Computed values

1. NpCo2 (R3m, no. 160): r2SCAN maximum local moment m_max 3.33 μB, magnetization 0.00 T, Fermi-level spin polarization magnitude 0.0 % [experiment: NpCo2 (Laves phase, Fd-3m): ordered moment = 0.5 μB (polycrystal, for Np, 5 K, field-induced ferromagnetic state above 25 kOe, neutron diffraction)]
2. V2OSe2 (I4/mmm, no. 139): r2SCAN maximum local moment m_max 1.27 μB, magnetization 0.00 T, Fermi-level spin polarization magnitude 0.0 %, magnetic energy difference ΔE = E_other − EFM (lowest-energy other order) -36 meV per magnetic atom